Within PBEsol, Al2O3: α-Al2O3 with 4 N added and 2 O removed, in charge state −2, structure 94265b is found to have an energy relative to the starting structure of -2.48 eV.
Si: the Si(001) surface with 1 P and 2 H added, and 2 Si removed, structure 6a915a was studied in PBEsol, where its energy relative to the starting structure equals -0.07 eV.
Within PBEsol, HfO2: monoclinic HfO2 with 1 N and 1 H added, structure 215b91 is found to have an energy relative to the starting structure of -1.01 eV.
Within PBEsol, GaN: GaN with 1 F, 1 Mg and 2 H added, and 1 Ga and 1 N removed, in charge state +1, structure c75501 is found to have an energy relative to the starting structure of -2.41 eV.
AlN: AlN with 1 C, 1 Si and 2 H added, and 1 Al and 1 N removed, structure cc6be1 was studied in r2SCAN, where its energy relative to the starting structure equals -1.16 eV.
SiC: 4H-SiC with 2 Al and 3 C added, and 2 Si removed, in charge state −1, structure dd16aa was studied in PBEsol, where its energy relative to the starting structure equals 1.09 eV.
Within PBEsol, SiO2: α-quartz with 2 O added, structure b89a30 is found to have an energy relative to the starting structure of -3.15 eV.
MgO: MgO with 2 B and 1 H added, and 3 Mg removed, in charge state −2, structure f13080 was studied in PBEsol, where its energy relative to the starting structure equals -3.46 eV.
GaAs: GaAs with 2 N and 1 H added, and 2 As and 1 Ga removed, in charge state −2, structure c4ce78 was studied in PBEsol, where its energy relative to the starting structure equals 2.72 eV.
InP: InP with 1 Be, 1 Mg and 2 H added, and 2 In removed, structure fbc613 was studied in PBEsol, where its energy relative to the starting structure equals 0.09 eV.
Within PBEsol, Ge: the Ge(001) surface with 3 O and 2 H added, structure cc2a71 is found to have an energy relative to the starting structure of -3.16 eV.
Within PBEsol, In2O3: In2O3 with 3 O removed, in charge state +2, structure 2f0869 is found to have an energy relative to the starting structure of -0.07 eV.
Within PBEsol, BN: monolayer hexagonal BN with 1 Al and 4 C added, and 1 B removed, structure ac2d2f is found to have an energy relative to the starting structure of 1.01 eV.